DFT results

Q: What does DD-PBE0 on HSE06 geometries give for the (Va_O + Al_La) complex in A-lanthanum sesquioxide (charge -1, spin 1/2, on the O site with 4 La at a mean 2.39 Å, about Cs symmetry, nucleus: La with 7 O at 2.33 to 2.73 Å, 3.85 Å from the atom with the most spin, mean of 2 alike) (remark: hardly checked against measurements for such a metal; the orbital term is left out, and may be large; the isotropic part lacks core polarization)?
A: The A_iso(¹³⁹La) is 16.1 MHz and the anisotropic HF constant b of ¹³⁹La (defined by A∥ = a + 2b) is -0.37 MHz.